Formula & Symmetry & Case & Method & Remark & Relative energy vs. the Imm2 ordering with 29% heteroatomic pairs [meV atom⁻¹] \\
\hline
Mg$_{2}$Zn$_{5}$O$_{7}$ & Imm2, no. 44 & Imm2 atomic arrangement with 48% mixed pairs & SOGGA & doubtful: it includes the strain energy of another functional's geometry & -3.684 \\